Computed values

[rev-vdW-DF2] ScOI in Pmmn, no. 59: mean atomic volume = 23 Å³/atom
[PET-OMAD-S (machine-learned potential)] V2Zr2C3 in R3m, no. 160: softest optical mode frequency at q = 0 (negative if unstable) = 99.03 cm-1
[PBEsol] BiIn2LaSe4 in P2/m, no. 10, -1.2% biaxial strain in the (010) plane: energy relative to the unstrained structure = 1.589 meV atom⁻¹, mean in-plane stress (negative in compression) = -0.774 GPa
[PBEsol] MnTe in P63/mmc, no. 194, -1% biaxial strain in the (0001) plane (remark: doubtful): unit-cell parameter c = 6.292 Å; vs measured: unstrained MnTe (NiAs type, P63/mmc): a = 4.12, c = 6.69 Å
[PBEsol] AuCu3Rh2La4 in Cm, no. 8: unit cell dimension a = 10.22 Å, lattice constant b = 4.017 Å, unit-cell parameter c = 11.29 Å, crystal density = 8.759 g/cc, mean nearest-neighbour distance = 2.707 Å, lattice parameter β (conventional cell) = 110.0 degrees
[r²SCAN+D3(BJ)] C16H20S2 in P-1: mean atomic volume = 9 Å³/atom
[PET-OMat-S (machine-learned potential)] AlPtCoTi in F-43m, no. 216, -1.2% uniaxial strain along [001]: mean atomic volume = 14 Å³/atom
[r²SCAN] AlInIr2Ti2Mg2 in P-4m2, no. 115, +0.5% biaxial strain in the (001) plane: mean atomic volume = 16 Å³/atom